Calculated properties

rev-vdW-DF2 gives the reaction W(cyclo[CCHCHCHCH])(Cp)* → W(Cp)* + cyclo[CCHCHCHCH]* on W(110) a breaking W-C bond distance at the TS of 3.32 Å, an imaginary frequency of the transition state (magnitude, rigid slab) of 64 cm-1, a net QTAIM charge on the adsorbate in the transition state of -1.15 e and a ΔE_ZPE‡ for the forward reaction of -0.03 eV.